Simulation summary

Compound; Space group; Functional; Result
In6Si5; R-3c, rhombohedral; HSE; bulk modulus 63 GPa
Ta5NbC6; P-62m, hexagonal; PET-OMAD-S (machine-learned potential); formation energy -0.2 eV per atom
Ta2Ti3VC3; P3m1, trigonal; GGA-PBEsol; formation energy -0.6 eV per atom
K6O2S; P-31m, trigonal; HSE; calculated band gap 2.0 eV